Computed values

| Formula | Symmetry | Theory | Remark | ΔE_f [eV per atom] | experiment |
|---|---|---|---|---|---|
| tetragonal Hg2SnSe2Te | I4/mmm, tetragonal | PET-OMat-S (machine-learned potential) | - | -0.12 | - |
| rhombohedral HfW4C5 | R-3m, rhombohedral | DFT-PBEsol | - | -0.08 | - |
| rock-salt HfN | Fm-3m, cubic | optB88-vdW | - | -2.13 | formation enthalpy -88.2 kcal/mol (B1, 298 K) |
| L10 NiFe | P4/mmm, tetragonal | DFT (LDA) | doubtful: it includes the strain energy of another functional's geometry | 0.01 | - |
| Mg4HfSiO8 | C2/m | DFT-PBE | - | -2.83 | - |
| Pt3Au | Pm-3m | AM05 | - | 0.07 | - |
| tetragonal Pb3Tl2O5F2 | I4/mmm, tetragonal | SevenNet-l3i5 (machine-learned potential) | - | -1.08 | - |
| monoclinic VHfSSe3 | Pm, monoclinic | DFT-PBE | doubtful: it includes the strain energy of another functional's geometry | -1.08 | - |
| rhombohedral Ca2N | R-3m, rhombohedral | LAK | - | -0.83 | - |
| Zn5S2Se2Te | I-4m2 | PET-OMat-S (machine-learned potential) | - | -0.68 | - |
| monoclinic Ag4Cr3CoO8 | C2/m, monoclinic | PBE+U | - | -1.52 | - |
| In2VCS | P-6m2 | DFT-r2SCAN | doubtful: it includes the strain energy of another functional's geometry | 0.09 | - |
| Mo2S3Se | P-3m1 | PET-MAD-S 1.6+D3(BJ) (machine-learned potential) | - | -0.98 | - |
| monoclinic CdAlS2Cl | P2/m, monoclinic | DFT-PBE | doubtful: it includes the strain energy of another functional's geometry | -0.72 | - |
| monoclinic ordered Ge0.25Si0.75O2 | C2, monoclinic | RPBE | doubtful: it includes the strain energy of another functional's geometry | -2.38 | - |
| tetragonal CuAlO2 | P4/mmm, tetragonal | DFT (LDA) | doubtful: it includes the strain energy of another functional's geometry | -1.53 | - |